{"compound": "F in place of O at the head-to-tail 90° domain wall on (101) in tetragonal PbTiO3", "system": "charge +1, defect at (0.5, 0, 0.5) of the non-polar parent's cell, one defect per 89 Å² of wall", "method": "PBEsol on r2SCAN+rVV10 geometries", "remark": "not checked against measurements; the periodic cell distorts the wall's potential step; uncorrected for its images' field, which can attract the wall", "defect–domain-wall binding energy (positive = attractive) [eV]": 0.066, "absolute energy difference between the two domains [eV]": 0.001}